Simulation summary

Formula	Symmetry	Theory	Remark	E_form [eV/atom]
Cr3CuAgO7	Fmmm	PBE+U	-	-1.62
Mo3VP4	Pmm2	PET-OMat-S (machine-learned potential)	-	-0.71
NbTaC2	P-3m1	PW91	doubtful: it includes the strain energy of another functional's geometry	-0.61
AlHg6Eu2	C2/m	PBE+U	-	-0.29
YPS4	I-4	DFT (LDA)	-	-1.02
MoTiSi4	Amm2	DFT-PBEsol	doubtful: it includes the strain energy of another functional's geometry	-0.44
TaSnS2	P63/mmc	TPSS	doubtful: it includes the strain energy of another functional's geometry	-0.87
MgCd3S2Se2	Cmm2	MACE-MPA-0+D3(BJ) (machine-learned potential)	-	-0.81